Task: estimate the at 0 K, r2SCAN+rVV10 result for bismuth tellurochloride [P63mc].
Answer: maximum rij^S 6.20 pm/V, largest n³r at constant strain 121.6 pm/V and maximum clamped electro-optic figure of merit n³r/ε (ε along the field) 6.83 pm/V

Task: estimate the r2SCAN result for CoBe3 [Pm-3m].
Answer: ΔHf -0.17 eV/atom